Computed values

Formula, System, Theory, Remark, Result
F ingress at the Si-terminated (011) face of IrSi, "cell axes with b < a < c, 1.3 F/nm², from the most stable site within the top 2.15 Å to the most stable site 2.15–4.3 Å below the surface", RPBE on rescaled rev-vdW-DF2 geometries, "not checked against measurements; a host atom moved far off its site; a whole plane shifted sideways, so it may depend on the slab's size", overall barrier (without zero-point energy) 0.93 eV
unsupported 6-cation-layer ZrO2 (001) slab cleaved from the tetragonal P42/nmc phase, "indices referred to a 3.6 × 3.6 × 5.2 Å cell, 2 O adsorbed as peroxide per 26 Å² surface cell on each side", r²SCAN+rVV10, not checked against measurements; the bare film is only metastable, "energy change from the bare film (per O added as a peroxide, taking up O2, negative if favorable) 0.295 eV; change in ionisation energy from the bare film (from the bulk band edge, mean of both faces) 0.22 eV"
hydroxylated wz-ZnO(0001) (5.6 μ-OH nm⁻²), "surface Zn atom (bonded to 4 O; 1.3 Å below the adsorbate-free surface's top heavy atom; one of 2 alike) beside reacted iPrOH (split into C3H7O (on Zn) and H (on O)), surface coverage 0.92 nm⁻²", r²SCAN on r²SCAN+rVV10 geometries, the slab has an unscreened polarization field; other products may be lower, "Bader charge of Zn (ground state) 1.29 e; Bader charge of Zn (with the core hole, counting its charge) 1.86 e"
amorphous phase of In-Ga-Zn-O with 1:1:2 cation stoichiometry, "In atom (bonded to 5 O; to 6 O without the defect; 2.06 Å from the defect) at an O vacancy (charge 0; the missing O was bonded to 1 In and 2 Zn; nearest metals Zn at 1.6 Å, Zn at 1.6 Å, In at 2.1 Å, Zn at 2.8 Å and In at 3.0 Å)", r²SCAN, not checked against measurements; a learned potential made the glass; with the core hole its sign may differ, initial-state In 1s binding-energy shift (relative to its element's mean in the defect-free film) 0.09 eV; initial-state In 1s binding-energy shift (relative to the same atom without the defect) 0.40 eV